Calculated properties

Compound & Method & Mass per unit volume [g cm⁻³] & Energy relative to competing phases [meV per atom] & Density of states at the Fermi energy [per eV per atom] & measured \\
\hline
simple cubic elemental phosphorus & optB86b-vdW & 3.51 & 71 & 0.32 & P (white, cubic, I-43m): density 1.823 g/cm³ \\